Computed values

Task: estimate the r2SCAN+rVV10 result for W-substitutional Ir in freestanding ML 2H-WSe₂ (remark: a lower bound, as the guest's own compounds aren't counted; not checked against measurements).
Answer: neutral dopant formation energy in W-rich conditions with fcc Ir as the dopant reference 3.27 eV and neutral dopant formation energy in Se-rich conditions with fcc Ir as the dopant reference 1.64 eV